Calculations on Fe$_2$LaO$_6$Sn (P1) with r²SCAN+U yield a nearest neighbours (Fe–O) of 1.96 Å, a nearest neighbours (Sn–O) of 2.06 Å and a nearest neighbours (La–O) of 2.34 Å. Calculations on Nd$_3$Ni$_2$Sn$_7$ (Cmmm) with r²SCAN yield a resistivity times mean free path along worst axis of 39.6 ×10⁻¹⁶ Ω m². With r²SCAN+rVV10, we obtain for PSr$_2$Zn (Amm2) an interband ε2 (3 eV) of 7.6 and an interband ε2 (5 eV) of 5.5. Calculations on GaPd$_4$Sc$_5$ (P4/mmm) with r²SCAN yield an electrons per atom (filled shells, Sc 3d) of 1.8, a band centre from the Fermi level (filled shells, Sc 3d) of -2.33 eV, an electrons per atom (filled shells, Pd 4d) of 9.3, a band centre from the Fermi level (filled shells, Pd 4d) of -3.68 eV, an electrons per atom (filled shells, Ga 4s) of 1.2 and a band centre from the Fermi level (filled shells, Ga 4s) of -6.57 eV. Calculations on BaMo$_6$Se$_8$ Chevrel phase with r²SCAN yield a field gradient Vzz (Ba) of -7.26 ×10²¹ V/m², a field gradient's asymmetry (Ba) of 0.00, a quadrupole coupling size (Ba) of 41.4 MHz, a highest NQR line (Ba) of 20.7 MHz, a field gradient Vzz (Mo) of -3.17 ×10²¹ V/m² and a field gradient's asymmetry (Mo) of 0.54. With HSE, we obtain for In$_6$IrO$_{12}$ (R$\bar{3}$) a calculated least direct gap of 1.91 eV. Calculations on Br$_3$CsV (P6$_3$/mmc) with HSE yield a calculated least direct gap of 4.17 eV. With r²SCAN+rVV10, we obtain for AlPdTe$_2$ (R3m) a band centre from the Fermi level (filled shells, Te 5p) of -2.89 eV. With r²SCAN, we obtain for CrSe$_8$Ti$_4$ (R$\bar{3}$m) a nearest neighbours (Ti–Se) of 2.56 Å and a nearest neighbours (Cr–Se) of 2.64 Å. Calculations on Al$_6$Ga$_{12}$V (R$\bar{3}$) with r²SCAN yield a resistivity times mean free path along worst axis of 19.7 ×10⁻¹⁶ Ω m². Calculations on F$_2$Mg$_7$O$_{22}$Si$_8$ (Pnnm) with r²SCAN yield an electrons per atom (filled shells, Si 3p) of 0.9, a band centre from the valence band top (filled shells, Si 3p) of -4.43 eV, an electrons per atom (filled shells, O 2p) of 5.3, a band centre from the valence band top (filled shells, O 2p) of -2.59 eV, an electrons per atom (filled shells, F 2p) of 5.8 and a band centre from the valence band top (filled shells, F 2p) of -3.35 eV. Calculations on CaRh3O6 (P21/m) with r²SCAN yield a mean electron effective mass of 15.00 electron masses. Calculations on Ti8MoGa2 (Immm) with r²SCAN yield a resistivity times mean free path along worst axis of 86.4 ×10⁻¹⁶ Ω m². Calculations on BaPdZn2 (R3m) with r²SCAN (remark: metallic, and in good metals electrons carry most of the heat) yield an electronic thermal conductivity by Wiedemann Franz at 300 K of 24 W/(m K), a bulk over shear modulus of 3.08, a longitudinal sound speed of 3.39 km/s, a transverse sound speed of 1.61 km/s, a mean sound speed of 1.82 km/s, a Debye temperature of 187 K and a minimum lattice thermal conductivity of 0.44 W/(m K). Calculations on Mg$_2$S$_2$SeZn (Cmc2$_1$) with r²SCAN yield a bulk over shear modulus of 2.68, a longitudinal sound speed of 5.42 km/s, a transverse sound speed of 2.70 km/s, a mean sound speed of 3.03 km/s, a Debye temperature of 319 K and a minimum lattice thermal conductivity of 0.75 W/(m K). With r²SCAN, we obtain for MoNb$_2$Ta$_3$ (P2$_1$/m) a field gradient Vzz (Mo) of 1.34 ×10²¹ V/m², a field gradient's asymmetry (Mo) of 0.99, a quadrupole coupling size (Mo) of 0.711 MHz and a highest NQR line (Mo) of 0.188 MHz.